First-principles data

According to LDA on r2SCAN+rVV10 geometries, a free-standing (001) film of 6 cation layers cut from polar orthorhombic (Pca21) HfO2 (polar axis c, 1×2 cell, with 2 × (OH⁻ added on the positive face and H⁺ added on the negative face), doped with 1 Nb for Hf and 1 N for O per 52 Å² cell, dopants in the outermost cation layer at the polarization's positive face) (remark: not checked against measurements; includes a lasting rearrangement of the host) has a solution energy (taking up monoclinic NbON and giving off monoclinic HfO2) of -0.510 eV per Nb.